hexagonal ThK₂Cl₆ in P6̄2m
functional: r2SCAN+rVV10
remark: with a line 83% as strong at 192 cm⁻¹
frequency ω of the phonon with the highest Raman intensity: 266 cm⁻¹